{"formula": "a-In–Ga–Zn–O with cation ratio In:Ga:Zn = 10:1:1", "case": "In atom (bonded to 6 O; 3.48 Å from the defect) at an O vacancy (charge +2; the missing O was bonded to 2 In and 1 Ga; nearest metals Ga at 2.1 Å, In at 2.4 Å, In at 2.4 Å, Zn at 2.9 Å and In at 3.5 Å)", "xc": "r2SCAN", "remark": "such values missed their lab check, which had only other elements; a learned potential made the glass", "quadrupole coupling C_Q of ¹¹⁵In [MHz]": -141, "field-gradient asymmetry η": 0.88}
{"formula": "amorphous ternary oxide containing indium and zinc in a mole ratio of 5 to 1", "case": "In atom (bonded to 5 O at 2.06 to 2.21 Å) (the lower in coupling of 2 such), pristine structure from quench run 6", "xc": "r2SCAN", "remark": "such values missed their lab check, which had only other elements; a learned potential made the glass", "quadrupole coupling C_Q of ¹¹⁵In [MHz]": -208, "field-gradient asymmetry η": 0.58}
{"formula": "amorphous In-Zn oxide (In:Zn = 2:1)", "case": "In atom (bonded to 4 O and 1 H; to 5 O without the defect; 2.04 Å from the defect) at an O vacancy holding two H (charge +2; as one H on metal and a hydroxyl; the missing O was bonded to 1 In and 2 Zn; nearest metals Zn at 1.7 Å, In at 2.1 Å, Zn at 2.5 Å, In at 3.4 Å and In at 3.5 Å)", "xc": "HSE06 on r²SCAN geometries", "remark": "such values missed their lab check, which had only other elements; a learned potential made the glass", "quadrupole coupling C_Q of ¹¹⁵In [MHz]": 254}
{"formula": "a-In–Ga–Zn–O with cation ratio In:Ga:Zn = 3:1:1", "case": "In atom (bonded to 6 O; to 5 O without the defect; 3.44 Å from the defect) at interstitial H (charge -1; as a hydroxyl; nearest metals In at 2.6 Å, Zn at 2.8 Å, In at 2.8 Å, In at 2.9 Å and In at 3.0 Å)", "xc": "r2SCAN", "remark": "such values missed their lab check, which had only other elements; a learned potential made the glass; it may ionize in a larger cell; metals trap two of the electrons, and in HSE06 such forms are almost never as stable as charge +1; includes a lasting rearrangement of the glass", "quadrupole coupling C_Q of ¹¹⁵In [MHz]": -191, "field-gradient asymmetry η": 0.74}
{"formula": "amorphous In-Ga-Zn oxide (In:Ga:Zn = 2:1:3)", "case": "In atom (with a share of the trapped electrons; neighbours O at 2.09, 2.22, 2.26, 2.45 and 2.47 Å; nearest metal Zn at 2.65 Å; 5.4 Å from the defect) at an O vacancy holding one H (charge -1; as H on metal; the missing O was bonded to 1 Ga and 3 Zn; nearest metals Ga at 1.8 Å, Zn at 1.9 Å, Zn at 2.5 Å, Zn at 2.9 Å and Zn at 3.3 Å)", "xc": "HSE06 on r²SCAN geometries", "remark": "such values missed their lab check, which had only other elements; a learned potential made the glass; it may ionize in a larger cell; metals trap two of the electrons, and in HSE06 such forms are almost never as stable as charge +1", "quadrupole coupling C_Q of ¹¹⁵In [MHz]": -410, "field-gradient asymmetry η": 0.85}
{"formula": "amorphous In-Ga-Zn oxide (In:Ga:Zn = 2:3:1)", "case": "In atom (bonded to 5 O at 2.06 to 2.27 Å), defect-free, quenched sample 6", "xc": "HSE06 on r²SCAN geometries", "remark": "such values missed their lab check, which had only other elements; a learned potential made the glass", "quadrupole coupling C_Q of ¹¹⁵In [MHz]": -237}
{"formula": "amorphous In-Ga oxide (In:Ga = 3:1)", "case": "In atom (bonded to 6 O at 2.09 to 2.32 Å), defect-free, quenched sample 7", "xc": "HSE06 on r²SCAN geometries", "remark": "such values missed their lab check, which had only other elements; a learned potential made the glass", "quadrupole coupling C_Q of ¹¹⁵In [MHz]": -189}
{"formula": "amorphous In-Ga oxide (In:Ga = 2:1)", "case": "In atom (bonded to 6 O and 1 H; to 7 O without the defect; 2.31 Å from the defect) at an O vacancy with one H 4.1 Å away (charge -1; as H on metal; the missing O was bonded to 1 In and 2 Ga; the metals nearest to the vacant site are In at 1.6 Å, In at 1.6 Å, In at 2.9 Å, In at 3.2 Å and Ga at 3.5 Å)", "xc": "r2SCAN", "remark": "such values missed their lab check, which had only other elements; a learned potential made the glass; metals trap two of the electrons, and in HSE06 such forms are almost never as stable as charge +1", "quadrupole coupling C_Q of ¹¹⁵In [MHz]": 195, "field-gradient asymmetry η": 0.24}
{"formula": "amorphous In₂O₃ (a-In₂O₃)", "case": "In atom (bonded to 5 O and 1 H; to 6 O without the defect; 2.20 Å from the defect) at an O vacancy holding one H (charge +1; as H on metal; the missing O was bonded to 4 In; nearest metals In at 2.0 Å, In at 2.1 Å, In at 2.2 Å, In at 2.9 Å and In at 3.5 Å)", "xc": "LAK on r²SCAN geometries", "remark": "such values missed their lab check, which had only other elements; a learned potential made the glass", "quadrupole coupling C_Q of ¹¹⁵In [MHz]": -214}
{"formula": "amorphous In-Ga-Zn oxide (In:Ga:Zn = 4:1:1)", "case": "In atom (with a share of the trapped electrons; neighbours O at 2.12, 2.15 and 2.21 Å; nearest metal In at 2.99 Å; 1.71 Å from the defect) at an O vacancy with one H 4.0 Å away (charge -1; as H on metal; the missing O was bonded to 4 In; the metals nearest to the vacant site are In at 1.7 Å, In at 1.9 Å, In at 2.0 Å, Zn at 3.7 Å and Ga at 3.8 Å)", "xc": "r2SCAN", "remark": "such values missed their lab check, which had only other elements; a learned potential made the glass; metals trap two of the electrons, and in HSE06 such forms are almost never as stable as charge +1", "quadrupole coupling C_Q of ¹¹⁵In [MHz]": -277, "field-gradient asymmetry η": 0.62}
{"formula": "a-In–Ga–Zn–O with cation ratio In:Ga:Zn = 3:2:1", "case": "In atom (bonded to 5 O; 3.11 Å from the defect) at interstitial H (charge -1; as a hydroxyl; nearest metals Ga at 2.5 Å, In at 2.6 Å, Zn at 2.6 Å, Zn at 3.0 Å and In at 3.1 Å)", "xc": "LAK on r²SCAN geometries", "remark": "such values missed their lab check, which had only other elements; a learned potential made the glass; it may ionize in a larger cell; metals trap two of the electrons, and in HSE06 such forms are almost never as stable as charge +1; includes a lasting rearrangement of the glass", "quadrupole coupling C_Q of ¹¹⁵In [MHz]": -172}
{"formula": "amorphous ternary oxide containing indium and gallium in a mole ratio of 1 to 2", "case": "In atom (with a share of the trapped electrons; neighbours O at 2.20, 2.26, 2.35, 2.48 and 2.64 Å; nearest metal In at 3.08 Å; 2.53 Å from the defect) at interstitial H (charge -1; as a hydroxyl; nearest metals Ga at 2.3 Å, Ga at 2.5 Å, In at 2.5 Å, Ga at 2.9 Å and In at 3.0 Å)", "xc": "r2SCAN", "remark": "such values missed their lab check, which had only other elements; a learned potential made the glass; metals trap two of the electrons, and in HSE06 such forms are almost never as stable as charge +1; includes a lasting rearrangement of the glass", "quadrupole coupling C_Q of ¹¹⁵In [MHz]": -327, "field-gradient asymmetry η": 0.53}
{"formula": "amorphous ternary oxide containing indium and gallium in a mole ratio of 1 to 1", "case": "In atom (bonded to 5 O and 1 H; to 6 O without the defect; 2.42 Å from the defect) at an O vacancy holding one H (charge -1; as H on metal; the missing O was bonded to 3 In and 1 Ga; nearest metals In at 1.6 Å, Ga at 1.7 Å, In at 2.4 Å, In at 2.4 Å and Ga at 3.6 Å)", "xc": "r2SCAN", "remark": "such values missed their lab check, which had only other elements; a learned potential made the glass; metals trap two of the electrons, and in HSE06 such forms are almost never as stable as charge +1; the sign means little, as η is near 1", "quadrupole coupling C_Q of ¹¹⁵In [MHz]": 212, "field-gradient asymmetry η": 0.95}
{"formula": "a-In–Ga–Zn–O with cation ratio In:Ga:Zn = 5:1:6", "case": "In atom (bonded to 6 O; 3.99 Å from the defect) at an O vacancy holding one H (charge -1; as H on metal; the missing O was bonded to 2 In and 2 Zn; nearest metals Zn at 1.8 Å, In at 1.9 Å, In at 1.9 Å, Zn at 2.5 Å and Zn at 3.1 Å)", "xc": "r2SCAN", "remark": "such values missed their lab check, which had only other elements; a learned potential made the glass; the structure isn't a minimum in HSE06; metals trap two of the electrons, and in HSE06 such forms are almost never as stable as charge +1", "quadrupole coupling C_Q of ¹¹⁵In [MHz]": -147, "field-gradient asymmetry η": 0.53}